Simulation summary

LAK on r2SCAN geometries gives an O atom (bonded to 1 In and 2 Zn; 3.20 Å from the defect) at an O vacancy holding one H (charge -1; as H on metal; the missing O was bonded to 2 In and 2 Zn; nearest metals Zn at 2.1 Å, In at 2.2 Å, In at 2.3 Å, Zn at 2.3 Å and Ga at 3.4 Å) in low-density a-InGaZnO4 (ρ = 5.24 g/cm³) (remark: such values missed their lab check; a learned potential made the glass; it may ionize in a larger cell; metals trap two of the electrons, and in HSE06 such forms are almost never as stable as charge +1) a nuclear quadrupole coupling constant C_Q of ¹⁷O of 4.13 MHz.